Computed values

## PbSe2Sn2Te (P3m1)
HSE06 hybrid DFT results
remark: doubtful: the cell may not be fully relaxed
computed direct gap Eg,dir: 0.231 eV